With DFT (r2SCAN), we obtain for CsBaAu4 in P6/mmm a theoretical band gap of 0.00 eV.

With DFT (r2SCAN), we obtain for La2GdYO6 in Pm a volume of 15.1 Å³/atom.

Calculations on Pb2Cd(BO3)2 in R-3 with vdW-DF3-opt2 yield a theoretical band gap of 2.82 eV.

With DFT (r2SCAN), we obtain for ordered Ge0.6Si0.4Te in Cm a volume of 26.9 Å³/atom.